{"compound": "atomic B on the Co/Si-terminated CoSi(100) surface", "system": "1.3 B atoms/nm², most stable site", "method": "rev-vdW-DF2", "remark": "run without spin, though it may be magnetic", "maximum host-atom displacement [Å]": 0.48, "host deformation energy [eV]": 0.78}
{"compound": "interstitial Si in the subsurface of Al-terminated θ-CuAl2(001)", "system": "Si in its lowest-energy position at 2.15–4.3 Å depth, 1.4 atoms nm⁻²", "method": "rev-vdW-DF2", "remark": "a whole plane shifted sideways, so it may depend on the slab's size; metastable, as a structure with a displaced host atom lies lower", "maximum host-atom displacement [Å]": 1.44, "host deformation energy [eV]": 2.27}
{"compound": "adatom of boron on the TaSi2(10-12) surface terminated by silicon atoms", "system": "B areal density 1.0 nm⁻², minimum-energy site", "method": "rev-vdW-DF2", "maximum host-atom displacement [Å]": 0.40, "host deformation energy [eV]": 0.95}
{"compound": "subsurface interstitial O under the Al/Ni-terminated NiAl(110) surface", "system": "the most weakly bound atom of an adsorbed layer of 5.7 O atoms/nm² (4 per cell), with the others left on the surface, most stable site 2.15 to 4.3 Å deep", "method": "rev-vdW-DF2", "maximum host-atom displacement induced by all O atoms in the cell [Å]": 0.61, "energy needed to deform the host lattice to accommodate all O atoms in the cell [eV]": 2.10}
{"compound": "TS geometry for migration of atomic nitrogen into Ir(111)", "system": "1.7 N atoms per nm², between the lowest-energy surface and subsurface (depth ≤ 2.15 Å) sites", "method": "rev-vdW-DF2", "maximum host-atom displacement [Å]": 0.36, "host deformation energy [eV]": 1.67}
{"compound": "atomic N on the Si-terminated tetragonal MoSi2(112) surface", "system": "N areal density 1.2 nm⁻², minimum-energy site", "method": "rev-vdW-DF2", "maximum host-atom displacement [Å]": 0.45, "host deformation energy [eV]": 0.32}
{"compound": "O adatom on Rh(111)", "system": "O areal density 1.8 nm⁻², minimum-energy site", "method": "rev-vdW-DF2", "maximum host-atom displacement [Å]": 0.09, "host deformation energy [eV]": 0.16}
{"compound": "subsurface interstitial N under the Mo(111) surface", "system": "1.9 N atoms/nm², most stable site up to 2.15 Å deep", "method": "rev-vdW-DF2", "maximum host-atom displacement [Å]": 0.82, "host deformation energy [eV]": 1.63}
{"compound": "subsurface interstitial P under the Al-terminated γ-TiAl(110) surface", "system": "indices of the four-atom cell, 1.5 P atoms/nm², most stable site 2.15 to 5 Å deep", "method": "rev-vdW-DF2", "remark": "metastable, as a structure with a displaced host atom lies over 1 eV lower", "maximum host-atom displacement [Å]": 0.42, "host deformation energy [eV]": 2.06}
{"compound": "the transition state for diffusion of H into the Nb(110) surface", "system": "1.6 H atoms/nm², between its most stable site on the surface and that up to 2.15 Å deep", "method": "rev-vdW-DF2", "maximum host-atom displacement [Å]": 0.29, "host deformation energy [eV]": 0.22}
{"compound": "transition state of oxygen in-diffusion at the silicon-terminated Mo3Si(110) surface", "system": "most weakly bound O adatom at a coverage of 4.4 atoms/nm² (3 per cell), the rest remaining adsorbed, between its most stable surface site and its most stable subsurface site within 2.15 Å of the surface", "method": "rev-vdW-DF2", "remark": "the saddle leads to a state with a displaced host atom", "maximum host-atom displacement induced by all O atoms in the cell [Å]": 1.49, "energy needed to deform the host lattice to accommodate all O atoms in the cell [eV]": 3.13}
{"compound": "subsurface interstitial O under the Pd(111) surface", "system": "1.7 O atoms/nm², most stable site 2.15 to 4.3 Å deep", "method": "rev-vdW-DF2", "maximum host-atom displacement [Å]": 0.50, "host deformation energy [eV]": 1.16}
{"compound": "subsurface interstitial H under the Pt(111) surface", "system": "2.1 H atoms/nm², most stable site up to 2.15 Å deep", "method": "rev-vdW-DF2", "maximum host-atom displacement [Å]": 0.38, "host deformation energy [eV]": 0.35}
{"compound": "atomic H on the Al(111) surface", "system": "2.0 H atoms/nm², most stable site", "method": "rev-vdW-DF2", "maximum host-atom displacement [Å]": 0.12, "host deformation energy [eV]": 0.07}
{"compound": "the transition state for diffusion of H into the Si-terminated C54-TiSi2(111) surface", "system": "axes a < b < c, the most weakly bound atom of an adsorbed layer of 10.3 H atoms/nm² (7 per cell), with the others left on the surface, between its most stable site on the surface and that up to 2.15 Å deep", "method": "rev-vdW-DF2", "remark": "the clean surface is partly reconstructed; the layer reconstructs the surface, and other reconstructions may be lower", "maximum host-atom displacement induced by all H atoms in the cell [Å]": 1.13, "energy needed to deform the host lattice to accommodate all H atoms in the cell [eV]": 1.49}
{"compound": "atomic H on the Al/Sc-terminated Al3Sc(111) surface", "system": "the most weakly bound atom of an adsorbed layer of 10.3 H atoms/nm² (9 per cell), with the others left on the surface, most stable site", "method": "rev-vdW-DF2", "maximum host-atom displacement induced by all H atoms in the cell [Å]": 0.19, "energy needed to deform the host lattice to accommodate all H atoms in the cell [eV]": 0.40}
{"compound": "the transition state for diffusion of B into the Ru(0001) surface", "system": "1.7 B atoms/nm², between its most stable site on the surface and that up to 2.15 Å deep", "method": "rev-vdW-DF2", "maximum host-atom displacement [Å]": 0.35, "host deformation energy [eV]": 1.58}
{"compound": "subsurface O interstitial at the Si-terminated CoSi2(111) surface", "system": "oxygen overlayer of 10.1 atoms/nm² (5 per cell), most loosely bound atom at its most stable interstitial site within a depth of 2.58 Å, others left adsorbed", "method": "rev-vdW-DF2", "remark": "the layer reconstructs the surface, and other reconstructions may be lower; metastable, as a structure with a displaced host atom lies over 1 eV lower", "maximum host-atom displacement induced by all O atoms in the cell [Å]": 2.08, "energy needed to deform the host lattice to accommodate all O atoms in the cell [eV]": 4.84}
{"compound": "TS geometry for migration of atomic nitrogen into Cu(100)", "system": "between the most favorable site in the first 2.15 Å below the surface and the most favorable one 2.15–4.3 Å down, 1.7 N atoms/nm²", "method": "rev-vdW-DF2", "maximum host-atom displacement [Å]": 0.64, "host deformation energy [eV]": 1.10}
{"compound": "adatom of hydrogen on the ScSi(010) surface terminated by scandium atoms", "system": "axes c < a < b, 1.7 H atoms/nm², most stable site", "method": "rev-vdW-DF2", "maximum host-atom displacement [Å]": 0.22, "host deformation energy [eV]": 0.32}
{"compound": "oxygen interstitial in the subsurface region of W(110)", "system": "O in its lowest-energy position at 2.15–4.3 Å depth, 1.8 atoms nm⁻²", "method": "rev-vdW-DF2", "maximum host-atom displacement [Å]": 0.36, "host deformation energy [eV]": 1.61}
{"compound": "subsurface O interstitial at the Si-terminated IrSi(011) surface", "system": "axes b < a < c, 1.3 O atoms/nm², most stable site up to 2.15 Å deep", "method": "rev-vdW-DF2", "maximum host-atom displacement [Å]": 0.72, "host deformation energy [eV]": 2.11}
{"compound": "subsurface interstitial N under the Ni/Si-terminated NiSi(111) surface", "system": "axes b < a < c, the most weakly bound atom of an adsorbed layer of 10.4 N atoms/nm² (8 per cell), with the others left on the surface, most stable site 2.15 to 4.3 Å deep", "method": "rev-vdW-DF2", "maximum host-atom displacement induced by all N atoms in the cell [Å]": 1.00, "energy needed to deform the host lattice to accommodate all N atoms in the cell [eV]": 5.54}
{"compound": "subsurface H interstitial at the Al-terminated Al3Ta(110) surface", "system": "1.4 H/nm², most stable site at depth ≤ 2.15 Å", "method": "rev-vdW-DF2", "maximum host-atom displacement [Å]": 0.09, "host deformation energy [eV]": 0.16}
{"compound": "subsurface O interstitial at the Si-terminated NbSi2(10-12) surface", "system": "most favorable subsurface site in the 2.15–4.3 Å depth range for the most weakly adsorbed atom at a coverage of 4.9 O atoms per nm² (5 per supercell), the rest left on the surface", "method": "rev-vdW-DF2", "maximum host-atom displacement induced by all O atoms in the cell [Å]": 0.96, "energy needed to deform the host lattice to accommodate all O atoms in the cell [eV]": 2.74}
{"compound": "TS geometry for migration of atomic carbon into Ta(110)", "system": "between the most favorable site in the first 2.15 Å below the surface and the most favorable one 2.15–4.3 Å down, 1.6 C atoms/nm²", "method": "rev-vdW-DF2", "maximum host-atom displacement [Å]": 0.29, "host deformation energy [eV]": 1.04}
{"compound": "adatom of carbon on the NiSi2(111) surface terminated by silicon atoms", "system": "C areal density 2.0 nm⁻², minimum-energy site", "method": "rev-vdW-DF2", "maximum host-atom displacement [Å]": 0.47, "host deformation energy [eV]": 1.72}
{"compound": "interstitial H in the subsurface of Si-terminated tetragonal WSi2(112)", "system": "H in its lowest-energy position at 2.15–4.3 Å depth, 1.2 atoms nm⁻²", "method": "rev-vdW-DF2", "maximum host-atom displacement [Å]": 0.26, "host deformation energy [eV]": 0.35}